{"compound": "partially F-terminated AlN(0001) (three F to every four top Al atoms)", "system": "surface Al atom (bonded to 3 N, and to S of the adsorbate; 1.8 Å below the adsorbate-free surface's top heavy atom) beside intact adsorbed EtSH, coverage = 1.00/nm2", "method": "r2SCAN ΔSCF on r2SCAN+rVV10 geometries", "remark": "its lab check passed, but had no case like this; the slab has an unscreened polarization field; a bond of the surface opens", "Al 2p3/2 core-level shift from the substrate line (final-state part only) [eV]": 0.01}